First-principles data

Q: What does DFT-PBEsol give for Ti2Ta2Ru5Ni (P4mm)?
A: The lattice constant a is 3.105 Å, the lattice constant c is 14.81 Å, the density is 11.88 g/cm³, the mean distance to the nearest neighbour is 2.616 Å, the shortest distance from Ni to its first shell of neighbours is 2.539 Å and the longest distance from Ni to its first shell of neighbours is 3.105 Å.

Task: estimate the optB88-vdW result for orthorhombic Pb3ZrTi2O9 (Pmm2) (biaxial ε∥ = -0.8%, (001) plane).
Answer: calculated smallest direct gap 2.359 eV

Q: What does DFT-PBE give for tetragonal TiTaCo6 (P4/mmm) (uniaxial strain ∥ [100]: +2%)?
A: The density of states within about 0.2 eV of the Fermi level is 1.068 states/eV per atom.

Task: estimate the PBE+D3(BJ) result for orthorhombic W3ZrS6Se2 (Imm2).
Answer: volume 18.9 Å³ per atom

Q: What does PET-OMat-S (machine-learned potential) give for trigonal PtNiCu3 (P3m1)?
A: The shear modulus (Hill average) is 26.10 GPa, the Young's modulus (Hill average) is 73.66 GPa, the elastic constant C11 is 180.1 GPa, the elastic constant C12 is 134.2 GPa, the elastic constant C13 is 79.20 GPa and the elastic constant C33 is 306.2 GPa.

Q: What does rigid-ion Morse (force field) give for orthorhombic ordered Ge0.75Si0.25O2 (Cmmm) (biaxial ε∥ = +3%, (001) plane)?
A: The volume is 9.5 Å³ per atom.

Q: What does GFN1-xTB (tight binding) give for orthorhombic ordered MoS0.5Se1.5 (Imm2) (remark: doubtful: it relaxed to a cell whose proportions differ from the given one's by over 8%)?
A: The mean electron mass is 0.88 electron masses.

Task: estimate the DFT-PBEsol result for monoclinic SiCO4 (C2).
Answer: shortest distance from O to its first shell of neighbours 1.207 Å and longest distance from O to its first shell of neighbours 1.613 Å

Task: estimate the DFT-PBE result for V3Ir (Pm-3n) (on the lattice of Ti3Ir) (remark: doubtful).
Answer: density of states within about 0.2 eV of the Fermi level 0.745 states/eV per atom

Q: What does DFT-PBEsol give for hexagonal TaNbIn2Se4 (P-6m2) (at a pressure of 1.5 GPa)?
A: The change in volume is -2.669 %.

Q: What does DFT (LDA) give for tetragonal InGa3Al2N6 (P-4m2) (biaxial ε∥ = -0.75%, (110) plane)?
A: The calculated band gap is 1.55 eV.

Q: What does PBE0 give for hexagonal LiBaBi (P-6m2)?
A: The calculated band gap is 1.48 eV.

Task: estimate the PET-MAD-S 1.6+D3(BJ) (machine-learned potential) result for alpha-MgCl2 (R-3m).
Answer: shear modulus (Hill average) 14.42 GPa, Young's modulus (Hill average) 35.79 GPa, elastic constant C11 78.37 GPa, elastic constant C12 18.40 GPa, elastic constant C13 7.06 GPa and elastic constant C33 23.45 GPa

Task: estimate the GLLB-SC result for a sheet of Hf2ZrS6.
Answer: hole mass (harmonic mean over directions) 0.299 m_e

Task: estimate the DFT-PBE result for monoclinic CdCu4O5 (Cm).
Answer: density of states within about 0.2 eV of the Fermi level 0.960 states/eV per atom and largest spin moment on one atom 0.002 μB

Task: estimate the DFT-PBE result for trigonal AlInGa2O6 (P-3m1).
Answer: calculated smallest direct gap 1.909 eV

Q: What does DFT-PBE give for Er4CoAs (P4/mcc)?
A: The lattice constant a is 6.853 Å and the lattice constant c is 6.085 Å.

Task: estimate the rVV10 result for TiSnTe4 (P3m1).
Answer: volume 31.2 Å³ per atom

Task: estimate the DFT-r2SCAN result for Pb2TiNbO6 (P4/mmm) (remark: doubtful).
Answer: largest spin moment on one atom 0.401 μB

Task: estimate the DFT-PBE result for fluorite-type NiSi2.
Answer: lattice constant a 5.444 Å, density 4.729 g/cm³, mean distance to the nearest neighbour 2.357 Å, shortest distance from Ni to its first shell of neighbours 2.357 Å and longest distance from Ni to its first shell of neighbours 2.357 Å
As measured, NiSi2 (Fm-3m) has a = 5.406 Å (cubic) and a density of 4.828 g/cm³ (X-ray).

Task: estimate the r2SCAN+SOC result for YPtSb (F-43m).
Answer: lowest optical phonon at the zone centre (negative if imaginary) 126.4 cm⁻¹

Q: What does r2SCAN+rVV10 give for orthorhombic ordered W0.5Mo0.5O3 (Amm2) (+3.38% shear, axes [010] and [001]) (remark: doubtful)?
A: The mean electron mass is 0.46 electron masses.

Task: estimate the DFT-PBE result for Nowotny–Juza LiZnP (uniaxial strain ∥ [110]: +0.75%).
Answer: hole mass (harmonic mean over directions) 0.219 m_e, energy relative to the unstrained cell 0.293 meV/atom and uniaxial stress, positive in tension 0.915 GPa

Task: estimate the PBE+D3(BJ) result for Ta2WMoSe8 (Pmm2) (+3.6% biaxial strain in the (010) plane).
Answer: volume 21.7 Å³ per atom

Q: What does DFT (LDA) give for tetragonal Fe2PBr (P4mm) (AFM, alternating (001) planes)?
A: The net moment is 0.00 μB per atom.

Task: estimate the HSEsol result for rhombohedral LaSb5O12 (R-3m) (biaxial ε∥ = +1.2%, (0001) plane).
Answer: calculated smallest direct gap 4.513 eV

Task: estimate the PET-OMAD-S (machine-learned potential) result for rhombohedral Ti2RuFeO6 (R3).
Answer: volume 9.6 Å³ per atom

Q: What does TPSS give for body-centered cubic Ag (remark: doubtful: it includes the strain energy of another functional's geometry)?
A: The energy relative to the hcp structure is 27.56 meV/atom.

Q: What does DFT-PBE give for rhombohedral MgSn3S4 (R-3m)?
A: The energy of formation is -0.61 eV per atom.

Task: estimate the SevenNet-0 (machine-learned potential) result for B2 CoGa (Pm-3m) (+3% biaxial strain in the (110) plane) (remark: without LO-TO splitting).
Answer: top optical phonon 207 cm⁻¹

Q: What does r2SCAN+D3(BJ) give for trigonal In2S2Se (P-3m1) (remark: doubtful: it includes the strain energy of another functional's geometry)?
A: The energy of formation is -0.51 eV per atom.

Q: What does GFN1-xTB (tight binding) give for AlB5P6 (Amm2) (remark: without LO-TO splitting)?
A: The top optical phonon is 992 cm⁻¹.